Calculated properties

PBEsol run on TaSn2 [Fddd] finished: density of states within about 0.4 eV of the Fermi level = 0.506 states/eV per atom, shear modulus (Hill average) = 56.88 GPa, Young's modulus (Hill average) = 146.4 GPa, Poisson's ratio (Hill average) = 0.287, longitudinal speed of sound in a polycrystal = 4.242 km/s, transverse speed of sound in a polycrystal = 2.317 km/s
HSE06 run on FeCoAl2 [I4/mmm] finished: density of states within about 0.4 eV of the Fermi level = 0.300 states/eV per atom
r2SCAN+D3(BJ) run on VSeS [R-3m] finished: density of states within about 0.4 eV of the Fermi level = 0.537 states/eV per atom, spin polarisation near the Fermi level = 49.34 %, largest spin moment on one atom = 1.155 μB
HSE06 run on Ir4CuAuZn6 [C2/m], Immm order finished: density of states within about 0.4 eV of the Fermi level = 0.175 states/eV per atom
PBEsol run on SnTiSe4 [P-42c], pressure: 4.5 GPa finished: density of states within about 0.4 eV of the Fermi level = 0.231 states/eV per atom
PBEsol run on ScHfCoZn [P4mm], ferromagnetically ordered finished: density of states within about 0.4 eV of the Fermi level = 0.766 states/eV per atom, spin polarisation near the Fermi level = -3.56 %
r²SCAN run on Cr2MoMnO8 [Cm] finished: density of states within about 0.4 eV of the Fermi level = 0.298 states/eV per atom, spin polarisation near the Fermi level = 71.01 %, largest spin moment on one atom = 3.142 μB
PBEsol run on NpPd3 [P63/mmc] finished: density of states within about 0.4 eV of the Fermi level = 1.903 states/eV per atom, spin polarisation near the Fermi level = 93.14 %, largest spin moment on one atom = 3.122 μB [measured: NpPd3 (AuCu3 type, Pm-3m): ordered moment 2 μB (for Np, neutron diffraction or Mössbauer)]
HISS run on BaCa2Zn11 [Immm] finished: density of states within about 0.4 eV of the Fermi level = 0.267 states/eV per atom
PBEsol run on MnFeIn [Pnma] finished: density of states within about 0.4 eV of the Fermi level = 0.677 states/eV per atom, spin polarisation near the Fermi level = -31.65 %, largest spin moment on one atom = 3.171 μB
PBEsol run on Mo4GaTe4Se4 [F-43m] finished: density of states within about 0.4 eV of the Fermi level = 0.607 states/eV per atom
PBEsol run on Ba3CaSn2O9 [P-3m1], biaxially strained by -2% in the (10-10) plane finished: density of states within about 0.4 eV of the Fermi level = 0.816 states/eV per atom, energy relative to the unstrained cell = 7.106 meV/atom, mean in-plane stress, positive in tension = -3.624 GPa
r²SCAN run on B13C2 [R-3m] finished: density of states within about 0.4 eV of the Fermi level = 0.208 states/eV per atom
HSE06 run on Co3Pd5 [P2/m] (remark: not the ground state) finished: density of states within about 0.4 eV of the Fermi level = 0.331 states/eV per atom, largest spin moment on one atom = 2.558 μB
TPSS run on Nb2VN3 [Cm], uniaxial [100] strain of -1.2% finished: density of states within about 0.4 eV of the Fermi level = 0.287 states/eV per atom
EV93 run on Ir2AuCu21 [P2/m] finished: density of states within about 0.4 eV of the Fermi level = 0.458 states/eV per atom